| formula | system | method | μ(R = 0.15 Å) [D] | μ(R = 0.2 Å) [D] | μ(R = 0.25 Å) [D] | μ(R = 0.3 Å) [D] | μ(R = 0.35 Å) [D] | μ(R = 0.4 Å) [D] |
|---|---|---|---|---|---|---|---|---|
| fluorine–bromine neutral-atom pair in isolation | most stable electronic state found, plus sign indicates excess positive charge on the Br side | scalar-relativistic r2SCAN | 0.18 | -0.13 | -4.26 | -3.17 | -1.84 | -0.62 |